DFT results

the reaction Rh(Me-amd)(CO)2* → Rh(CO)2* + Me-amd* on Si-terminated MnP-type RhSi(011) (axes b < a < c), Me-amd: N,N'-dimethylacetamidinate | RPBE//rev-vdW-DF2 (remark: no saddle, as the path falls straight to the products) | barrier along the proposed path, relative to the adsorbed reactant 0.10 eV | E_max of the proposed path vs. gas-phase reactant -1.53 eV
Zn(C2H5)F* dissociation to Zn(C2H5)* + F* at the (111) surface of iridium | r2SCAN+rVV10//rev-vdW-DF2 (remark: the same calculation in rev-vdW-DF2 missed its lab check; no saddle was found on the path; the top lies below the separated reactants or products) | barrier along the proposed path, relative to the adsorbed reactant 0.21 eV | E_max of the proposed path vs. gas-phase reactant -1.55 eV
Zn(C2H5)2F* dissociation to Zn(C2H5)2* + F* at the (110) surface of molybdenum | optB88-vdW//rev-vdW-DF2 (remark: the same calculation in rev-vdW-DF2 missed its lab check; a bond is so stretched that an adsorbate may be little more than its pieces; the path may not begin at the reactant's pose; no saddle was found on the path) | barrier along the proposed path, relative to the adsorbed reactant 0.00 eV
Si2H6* dissociation to SiH3SiH2* + H* on the NiSi(111) surface exposing both Ni and Si | RPBE//rev-vdW-DF2 (remark: no saddle was found on the path; the reactant is unbound in this method, so this means little; the top lies below the separated reactants or products) | barrier along the proposed path, relative to the adsorbed reactant -0.10 eV